Within HSE06 ΔSCF on r2SCAN+rVV10 geometries, a surface Hf atom (bonded to 6 O, and to O of the adsorbate; 1.7 Å below the adsorbate-free surface's top heavy atom) beside the adsorbed product of the step O-H* + O-Hf(OtBu)3* → (O)2Hf(OtBu)2* + tBuOH (earlier: Hf(OtBu)4 binds at O-H and loses OtBu as tBuOH) on hydroxylated m-HfO2(-111) with terminal and bridging OH coverages of 2.3 and 2.3 nm⁻² (coverage 0.76 per nm²) (remark: its lab check passed, but had no case like this; its calibration, in a metal, may not carry over; the product may have lower forms; less sure for a transition metal in a compound) is found to have a Hf 4f7/2 binding energy (referenced to the vacuum level of the adsorbate-free surface, calibrated to one measured line) of 21.62 eV.